{"compound": "Zn2Cd3MgS6", "space_group": "P3m1", "method": "PBEsol", "static k value": 9}
{"compound": "CuYBaSe3", "space_group": "Cmcm", "system": "-3% biaxial strain in (001), no Poisson relaxation", "method": "r²SCAN", "static k value": 14}